First-principles data

With v2-sregTM, we obtain for a neutral Mo-on-Nb antisite in Nb2MoCu [P4/mmm] (32-atom cell) an electronic density of states near the Fermi level (within about 0.4 eV) of 0.758 states/eV per atom.